When a single polonium impurity atom in TaNbC<sub>2</sub> [R-3m] is calculated with DFT-r2SCAN, the heat of solution of Po on Nb's site is 6.83 eV, the heat of solution of Po on Nb's site at saturation is 6.83 eV and the change of volume by one atom of Po on Nb's site is 9.5 Å³.